DFT-PBEsol gives InAl5As3P3 in P3m1 (-3% biaxial strain in the (0001) plane, other dimensions held) a strain energy of 24.82 meV per atom and an average in-plane normal stress (+ tensile, − compressive) of -6.293 GPa.

DFT-PBEsol gives Sn2Ge5Si in P3m1 (+3% uniaxial strain along [0001]) a strain energy of 8.359 meV per atom and a σ (uniaxial, tension positive) of 3.285 GPa.

PBEsol+D3(BJ) predicts that SiC in Cmmm (+1.6% biaxial strain in the (001) plane, other dimensions held) has a strain energy of 6.596 meV per atom and an average in-plane normal stress (+ tensile, − compressive) of 4.547 GPa.

DFT-r2SCAN predicts that AuAgBa2O4 in C2/m (+2.25% shear strain between [100] and [001]) has a strain energy of 0.981 meV per atom and a shear component of the stress tensor of 0.778 GPa.

DFT-PBEsol predicts that HfRb2Br4I2 in C2/m (+1.2% uniaxial strain along [010]) has a strain energy of 0.242 meV per atom and a σ (uniaxial, tension positive) of 0.172 GPa.

DFT-PBEsol gives GaScN2 in R-3m (+1.6% uniaxial strain along [11-20]) a strain energy of 2.139 meV per atom and a σ (uniaxial, tension positive) of 4.309 GPa.

DFT-r2SCAN predicts that low quartz (SiO2) (+1% uniaxial strain along [0001]) has a strain energy of 0.405 meV per atom and a σ (uniaxial, tension positive) of 1.026 GPa.

SevenNet-l3i5 (machine-learned potential) gives LiNbO3-type SnZnO3 in R3c (+2.25% uniaxial strain along [0001]) a strain energy of 3.196 meV per atom and a σ (uniaxial, tension positive) of 3.915 GPa.

SG4 gives Sn3Pb3S2Se4 in P-3m1 (+2.25% uniaxial strain along [1-100]) a strain energy of 2.267 meV per atom and a σ (uniaxial, tension positive) of 1.274 GPa.

PET-OMat-S (machine-learned potential) gives Sn2ScLiO6 in R3 (-2.4% uniaxial strain along [0001]) a strain energy of 3.577 meV per atom and a σ (uniaxial, tension positive) of -3.926 GPa.

DFT-PBEsol gives smithsonite (ZnCO3) in R-3c (-1% biaxial strain in the (11-20) plane) a strain energy of 1.264 meV per atom and an average in-plane normal stress (+ tensile, − compressive) of -2.211 GPa.

PET-MAD-S 1.6 (machine-learned potential) predicts that Bi2NbTa in Pmm2 (+1% biaxial strain in the (010) plane) has a strain energy of 2.234 meV per atom and an average in-plane normal stress (+ tensile, − compressive) of 1.544 GPa.